1. cubic Cu<sub>3</sub>HgC [Pm-3m], biaxially strained by +2.4% in the (001) plane: MACE-MPA-0 (machine-learned potential) lowest zone-centre optic mode frequency (negative when imaginary) 75.63 1/cm
2. rhombohedral ScAlN<sub>2</sub> [R-3m]: rSCAN cell volume per atom 9.8 Å³ per atom